DFT results

PBE0@PBE gives ordered InGa0.5Al0.5S3 (P-6m2, hexagonal) (P = 2 GPa) a computed smallest direct gap of 2.182 eV.

SevenNet-0 (machine-learned potential) predicts that ordered CaS0.5Se0.5 (P-6m2, hexagonal) has a formation energy of -1.95 eV per atom.